Simulation summary

Crystal & Case & Theory & Remark & Result \\
\hline
reconstructed C54 TiSi$_2$(001) slab with 5.1 S per nm² adsorbed & 1.57 nm² cell & r2SCAN+rVV10 & a rebuilt layer, which a real surface needn't reach; from a provisional projection & mean S-Ti ICOHP for added S bonded to 2 Si and 2 Ti -1.12 eV; mean S-Ti bond order ICOBI for added S bonded to 2 Si and 2 Ti 0.26; ⟨ICOHP⟩_S–Si for added S bonded to 2 Si and 2 Ti -4.86 eV; ICOBI S–Si bond order averaged over added S with 2 Si and 2 Ti neighbors 0.67 \\
initially bare rutile TiO2(110), after replacing 2.6 O per nm² by S & 1.15 nm² cell & r2SCAN+rVV10 & from a provisional projection; sensitive to the slab's thickness & mean ICOHP for S-Ti pairs where the added S binds to 3 Ti -3.09 eV; avg. S-Ti bond order from ICOBI, added S on 3 Ti 0.66 \\